First-principles data

When a regular Al-O bond near the interface of Al2O3 on Al0.25Ga0.75N(0001) (1.6 Å into the amorphous Al2O3 from interface 1, the Ga face, (0001), of Al0.25Ga0.75N against Al2O3, total charge 0, reaction: among the atoms of Al-O + H2O, a step that breaks Ga-O, O-Al, O-Al, Al-O and O-H and forms Ga-O, Al-O, O-H, O-Al, Al-O, Al-O and Al-O) is calculated with HISS (remark: one path at one site in one model; a more direct path may be much lower; not checked against measurements), the energy of the transition state relative to the neutral site alone and H2O in the gas is 2.08 eV. We ran r²SCAN on a near-interfacial regular In-O bond in model 2 of the amorphous SiO2/InGaZnO4 stack, both layers being amorphous (0.4 Å into the amorphous SiO2 from interface 1, total charge 0, reaction: In-O + H2O → In-OH + H-O) (remark: one path at one site in one model; the bonds that change differ from those named; an end point may not be fully relaxed; not checked against measurements) and found that its energy of the transition state relative to the neutral site alone and H2O in the gas is 1.72 eV. When an O vacancy near the o-Hf0.5Zr0.5O2(100)/a-SiO2 interface (5.0 Å into the amorphous SiO2 from interface 1, total charge 0, reaction: Si-Si + H2O → Si-OH + H-Si) is calculated with HISS (remark: one path at one site in one model; may include a change elsewhere in the stack; not checked against measurements), the energy of the transition state relative to the neutral site alone and H2O in the gas is 1.30 eV. We ran RPBE on a regular Si-O bond near the interface of SiO2 on Si(001) (0.7 Å into the amorphous SiO2 from interface 1, total charge 0, reaction: among the atoms of Si-O + H2O, a step that breaks O-H and forms Si-O and O-H) (remark: one path at one site in one model; a more direct path may be much lower; not checked against measurements) and found that its energy of the transition state relative to the neutral site alone and H2O in the gas is 1.94 eV. When a regular Si-Si bond site in the near-interface region of SiO2 on (001)-oriented Si0.75Ge0.25 pseudomorphically strained to Si (1.6 Å into the Si0.75Ge0.25 from interface 1, total charge 0, reaction: among the atoms of Si-Si + H2O, a step that breaks Si-Si and O-H and forms Si-O, Si-H and Si-O) is calculated with RPBE (remark: one path at one site in one model; a more direct path may be much lower; not checked against measurements), the energy of the transition state relative to the neutral site alone and H2O in the gas is 2.57 eV. When a regular Al-O bond near the interface of Al2O3 on GaN(0001) (1.6 Å into the amorphous Al2O3 from interface 1, the Ga face, (0001), of GaN against Al2O3, total charge 0, reaction: Al-O + H2O → Al-OH + H-O) is calculated with HISS (remark: one path at one site in one model; the bonds that change differ from those named; more than one step, with one saddle converged; not checked against measurements), the energy of the transition state relative to the neutral site alone and H2O in the gas is 1.29 eV. We ran RPBE on a regular Si-Si bond site in the near-interface region of SiO2 on (001)-oriented Si0.5Ge0.5 pseudomorphically strained to Si (1.6 Å into the Si0.5Ge0.5 from interface 1, total charge 0, reaction: among the atoms of Si-Si + H2O, a step that breaks Si-Si and O-H and forms Si-O, Si-H and Si-O) (remark: one path at one site in one model; a more direct path may be much lower; not checked against measurements) and found that its energy of the transition state relative to the neutral site alone and H2O in the gas is 2.68 eV. We ran HSE06 on normal In-O bond near the interface of a-Al2O3 on a-InGaZn4O7 (2.0 Å into the amorphous InGaZn4O7 from interface 2, total charge 0, reaction: In-O + H2O → In-OH + H-O) (remark: one path at one site in one model; more than one step, with one saddle converged; not checked against measurements) and found that its energy of the transition state relative to the neutral site alone and H2O in the gas is 0.99 eV. When a regular Si-N bond near the interface of Si3N4 on Si(001) (0.5 Å into the Si from interface 1, total charge 0, reaction: Si-N + H2O → Si-OH + H-N) is calculated with r²SCAN (remark: one path at one site in one model; not checked against measurements), the energy of the transition state relative to the neutral site alone and H2O in the gas is 0.68 eV and the energy of the final state relative to the neutral site alone and H2O in the gas is 0.05 eV. When near-interfacial oxygen vacancy in the Si4O5N2/Si(001) system (1.9 Å into the amorphous Si4O5N2 from interface 1, total charge 0, reaction: among the atoms of Si-Si + H2O, a step that breaks Si-Si and O-H and forms Si-H and Si-H) is calculated with RPBE (remark: one path at one site in one model; a more direct path may be much lower; not checked against measurements), the energy of the transition state relative to the neutral site alone and H2O in the gas is 2.16 eV. When a regular As-As bond near the interface of Al2O3 on As-terminated GaAs(001) (1.0 Å into the GaAs from interface 1, the upper As-terminated (001) face of GaAs against Al2O3, total charge 0, reaction: As-As + H2O → As-OH + H-As) is calculated with r²SCAN+rVV10 (remark: one path at one site in one model; an end point may not be fully relaxed; more than one step, with one saddle converged; not checked against measurements), the energy of the transition state relative to the neutral site alone and H2O in the gas is 0.97 eV. We ran RPBE on a regular Hf-O bond near the interface of amorphous HfO2 on amorphous InGa3Zn2O8 (3.0 Å into the amorphous HfO2 from interface 1, total charge 0, reaction: Hf-O + H2O → Hf-OH + H-O) (remark: one path at one site in one model; a route with other bond changes is lower; may include a change elsewhere in the stack; not checked against measurements) and found that its energy of the transition state relative to the neutral site alone and H2O in the gas is 2.49 eV. When a regular As-As bond near the interface of Al2O3 on As-terminated In0.5Ga0.5As(001) (1.2 Å into the In0.5Ga0.5As from interface 2, the lower As-terminated (001) face of In0.5Ga0.5As against Al2O3, total charge 0, reaction: As-As + H2O → As-OH + H-As) is calculated with r²SCAN+rVV10 (remark: one path at one site in one model; an end point may not be fully relaxed; a doubtful saddle; no saddle lies above both ends; more than one step, with one saddle converged; not checked against measurements), the energy of the transition state relative to the neutral site alone and H2O in the gas is 0.16 eV.